At the CCSD(T)//ωB97X-D3(BJ) level, the gas-phase dissociative electron attachment e⁻ + AlH2(OEt) → AlH2 + OEt⁻ (remark: not checked against measurements) shows a thermochemical onset at 0 K of 3.36 eV.
At the B2GP-PLYP-D3(BJ)//ωB97X-D3(BJ) level, the dissociative attachment of a free electron to TiH<sub>2</sub>Cl<sub>2</sub> (gas phase, products TiH<sub>2</sub>Cl⁻ and Cl) (remark: not checked against measurements) shows a thermochemical onset at 0 K of 2.95 eV.
According to r²SCAN-D4//ωB97X-D3(BJ), the gas-phase ion-pair formation e⁻ + ZrS2 → ZrS⁺ + S⁻ + e⁻ (remark: not checked against measurements) has a thermochemical onset at 0 K of 9.98 eV.
At the r²SCAN-D4//ωB97X-D3(BJ) level, the gas-phase dissociative ionization e⁻ + CrO2F2 → CrOF2 + O⁺ + 2 e⁻ (remark: not checked against measurements; the double hybrid and the other functionals disagree) shows a thermochemical onset at 0 K of 18.47 eV.
According to B2GP-PLYP-D3(BJ)//ωB97X-D3(BJ), the gas-phase dissociative electron attachment e⁻ + SiCl(OMe)3 → Si(OMe)3 + Cl⁻ (remark: not checked against measurements) has a thermochemical onset at 0 K of 1.60 eV.
According to ωB97M-V//ωB97X-D3(BJ), the gas-phase dissociative ionization e⁻ + LaH(OMe)2 → LaH(OMe) + OCH3⁺ (rearranged) + 2 e⁻ (remark: not checked against measurements) has a thermochemical onset at 0 K of 12.00 eV.
At the r²SCAN-D4//ωB97X-D3(BJ) level, the gas-phase dissociative ionization e⁻ + Me2NNH2 → CH3NNH2⁺ + CH3 + 2 e⁻ (parent molecule: 1,1-dimethylhydrazine) shows a thermochemical onset at 0 K of 9.43 eV.
According to ωB97M-V//ωB97X-D3(BJ), the gas-phase dissociative electron attachment e⁻ + SiH2(OtBu) → SiH(OtBu) + H⁻ (remark: not checked against measurements) has a thermochemical onset at 0 K of 1.43 eV.
According to B2GP-PLYP-D3(BJ)//ωB97X-D3(BJ), the gas-phase dissociative ionization e⁻ + SiHF2Br → SiHF2⁺ + Br + 2 e⁻ (remark: not checked against measurements) has a thermochemical onset at 0 K of 12.52 eV.
At the ωB97M-V//ωB97X-D3(BJ) level, neutral loss of CO on electron ionization of gaseous Mo(CO)₄(NH₃) (products: Mo(CO)₃(NH₃)⁺ + CO + 2 e⁻) (remark: not checked against measurements; far from the other functionals) shows a thermochemical onset at 0 K of 8.34 eV.
At the B2GP-PLYP-D3(BJ)//ωB97X-D3(BJ) level, the gas-phase dissociative ionization e⁻ + EtSH → C2H5⁺ + SH + 2 e⁻ (parent molecule: ethanethiol) (remark: not checked against measurements) shows a thermochemical onset at 0 K of 11.11 eV.
At the PBE0-D3(BJ)//ωB97X-D3(BJ) level, the gas-phase dissociative electron attachment e⁻ + AsH2(OtBu) → AsH(OtBu)⁻ + H (remark: not checked against measurements) shows a thermochemical onset at 0 K of 1.84 eV.
At the ωB97M-V//ωB97X-D3(BJ) level, the gas-phase dissociative ionization e⁻ + BMe(OH) → B(OH) + CH3⁺ + 2 e⁻ (remark: not checked against measurements) shows a thermochemical onset at 0 K of 12.01 eV.
At the B2GP-PLYP-D3(BJ)//ωB97X-D3(BJ) level, the gas-phase dissociative electron attachment e⁻ + RuCp(SiH3)(CO)2 → RuCp(CO)2 + SiH3⁻ (remark: not checked against measurements) shows a thermochemical onset at 0 K of 2.11 eV.
At the CCSD(T)//ωB97X-D3(BJ) level, the gas-phase dissociative electron attachment e⁻ + TeCl(OiPr) → Te(OiPr)⁻ + Cl (remark: not checked against measurements) shows a thermochemical onset at 0 K of 0.82 eV.
At the B2GP-PLYP-D3(BJ)//ωB97X-D3(BJ) level, the gas-phase reaction e + SnCl<sub>3</sub>(NiPr<sub>2</sub>) → SnCl<sub>2</sub>(NiPr<sub>2</sub>) + Cl⁺ + 2e (remark: not checked against measurements) shows a thermochemical onset at 0 K of 16.14 eV.